{"formula": "Zn2Sn2PSb3", "sg": "No. 5", "xc": "DFT (LDA)", "calculated energy gap between occupied and unoccupied states [eV]": 0.031}
{"formula": "Fe3PtN", "sg": "Pm-3m", "xc": "DFT (r2SCAN)", "D(E) averaged from about 0.4 eV below to about 0.4 eV above EF [states/eV per atom]": 0.696, "electron spin polarization in an energy window around EF [%]": -75.44, "Hill shear modulus [GPa]": 73.63, "aggregate Young's modulus Y (VRH) [GPa]": 198.7, "elastic stiffness c11 [GPa]": 335.6, "elastic stiffness c12 [GPa]": 161.0}
{"formula": "In6NP3As2", "sg": "No. 6", "case": "substitutional tin impurity at the indium site (site 2 of 6), 1 in 12", "xc": "hybrid DFT (HSE06)", "remark": "doubtful: it includes the strain energy of another functional's geometry", "energy of substitution [eV]": 0.48}
{"formula": "purple plague (AuAl2)", "sg": "Fm-3m", "case": "Sc substituting for Au, 1 in 16", "xc": "DFT (r2SCAN)", "length of lattice vector a [Å]": 6.012, "mean dopant–neighbour distance over the 8 closest atoms [Å]": 2.959, "relative change in mean atomic volume [%]": 0.042}